Computed values

Calculations on Al5 Mo1 Ru6(011) surface [Immm] (outermost layer a half layer of Al, subsurface Ru, Al, Ru, Al, Ru and Mo) with r²SCAN yield a work function of 4.08 eV.

Calculations on Au1 Ni4 Tm1(100) surface [F-43m] (outermost layer 2 Ni, subsurface Tm) with r²SCAN yield a work function of 4.41 eV.

Calculations on Ni4 P4 Ti3(001) surface [Pm] (outermost layer a half layer of P, subsurface Ti) with r²SCAN yield a work function of 4.99 eV.

With r²SCAN, we obtain for Al20 Sc1 V2(111) surface [Fd-3m] (outermost layer 3 Al, subsurface VAl3) a work function of 4.35 eV.

Calculations on Sb1 Sc5 Te5(001) surface [C2/m] (outermost layer a half layer of Te, subsurface ScTe) with r²SCAN+rVV10 yield a work function of 4.21 eV.

Calculations on the (101) surface of ZrVSi [P4/nmm] (ending in V over 2 Si) with r²SCAN yield a work function of 3.90 eV.

Calculations on the (101) surface of Ba6ZnAl [I4/mmm] (ending in Ba over Al) with r²SCAN yield a work function of 2.44 eV.

Calculations on Au1 Sn4(101) surface [I4_1/a] (outermost layer Sn, subsurface Sn, Sn, Sn and Au) with r²SCAN yield a work function of 4.31 eV.

Calculations on Pd3 Rh1 Y4(011) surface [Pmm2] (outermost layer Y, subsurface Pd and Rh) with r²SCAN yield a work function of 3.38 eV.

With r²SCAN, we obtain for Ge1 Pd4(001) surface [Cmmm] (outermost layer 2 Pd, subsurface Pd2Ge) a work function of 4.46 eV.

Calculations on the (0001) surface of Co6Sn4B [P63/mmc] (ending in 3 Co over Sn) with r²SCAN yield a work function of 4.36 eV.

Calculations on the (101) surface of La5Tl3 [I4/mcm] (ending in La over Tl) with r²SCAN yield a work function of 3.07 eV.